Computed values

Q: What does DFT (r2SCAN) give for SnSrO2 in Pca21?
A: The formation energy is -2.27 eV atom⁻¹.